Within r2SCAN, Hf4GeC2Bi (P-6m2) is found to have a L* of 78, a colour parameter a* of -2, a CIE b* of 2 and a CIELAB chroma C* of 3.

Ta7Nb2Pd (P-1) was studied in r2SCAN, where its L* equals 81, its colour parameter a* equals 3, its CIE b* equals 6 and its CIELAB chroma C* equals 7.

Within r2SCAN, La2MgFeC (P4/mmm) is found to have a L* of 78, a colour parameter a* of 0.00, a CIE b* of -1 and a CIELAB chroma C* of 1.

Within r2SCAN, Zr2RhZn2In6 (P4/mmm) is found to have a L* of 78, a colour parameter a* of 0.00, a CIE b* of -1 and a CIELAB chroma C* of 1.

LaRhAu (Pmma) was studied in r2SCAN, where its L* equals 79, its colour parameter a* equals -4, its CIE b* equals 5 and its CIELAB chroma C* equals 6.

Within r2SCAN, MgGa4 (Imma) is found to have a L* of 95, a colour parameter a* of 0.00, a CIE b* of -1 and a CIELAB chroma C* of 1.

TiFe2Pt3 (Pmmm) was studied in r2SCAN, where its L* equals 82, its colour parameter a* equals -1, its CIE b* equals 2 and its CIELAB chroma C* equals 2.

Within r2SCAN, HfAuSi (Cmcm) is found to have a L* of 78, a colour parameter a* of 1, a CIE b* of 1 and a CIELAB chroma C* of 1.

Within r2SCAN, Th3Pt (Cmcm) is found to have a L* of 88, a colour parameter a* of -1, a CIE b* of 2 and a CIELAB chroma C* of 2.

Zr5NiPb3 (P63/mcm) was studied in r2SCAN, where its L* equals 75, its colour parameter a* equals -3, its CIE b* equals 1 and its CIELAB chroma C* equals 3.

Ti3Ni4P4 (Immm) was studied in r2SCAN, where its L* equals 77, its colour parameter a* equals -2, its CIE b* equals 4 and its CIELAB chroma C* equals 5.

CaNi4B (P6/mmm) was studied in r2SCAN, where its L* equals 80, its colour parameter a* equals 1, its CIE b* equals 2 and its CIELAB chroma C* equals 3.

Within r2SCAN, Sr2CuSn6 (Amm2) is found to have a L* of 82, a colour parameter a* of 2, a CIE b* of 4 and a CIELAB chroma C* of 4.

Within r2SCAN, Ti4VAu3 (P4/mmm) is found to have a L* of 77, a colour parameter a* of 2, a CIE b* of 2 and a CIELAB chroma C* of 3.

Within r2SCAN, MgHfNiRh (F-43m) is found to have a L* of 69, a colour parameter a* of -4, a CIE b* of 2 and a CIELAB chroma C* of 5.

Within r2SCAN, Y2Ag15Zn2 (R-3m) is found to have a L* of 89, a colour parameter a* of -2, a CIE b* of 14 and a CIELAB chroma C* of 14.